Computed values

| Formula | Symmetry | Theory | Result |
|---|---|---|---|
| hexagonal ZrBeSb | P6$_3$/mmc | r2SCAN meta-GGA | crystallographic density D$_x$ 6.84 g/cc; energy above the convex hull of competing phases 367 meV/atom; cohesive energy E$_c$ 4.22 eV per atom; density of states at the Fermi level 0.49 per eV per atom |
| tetragonal ScRh$_2$B$_2$C | I4/mmm | r2SCAN meta-GGA | formation energy from the elements -0.53 eV per atom |